We ran transition-state theory on ωB97M-V//r²SCAN+rVV10 on MoO2Cl2 adsorbed on a full inhibitor layer of HCOOH (bound by HCOOH + OH* → CHO2* + H2O; 4.1 per nm²) on amorphous SiO2 surface bearing 4.1 OH groups per nm² (surface cell area 1.45 nm²) (remark: not checked against measurements; one patch of a glass that a learned potential made; the slab has a lower form; with estimated vibrations) and found that its Arrhenius activation energy Ea,des for desorption of the intact molecule, T = 400 °C is 0.86 eV, its 250 °C rate constant for desorption as the intact molecule, as log10(k/s⁻¹) is 8.1, its 400 °C rate constant for desorption as the intact molecule, as log10(k/s⁻¹) is 10.0 and its 550 °C rate constant for desorption as the intact molecule, as log10(k/s⁻¹) is 11.2.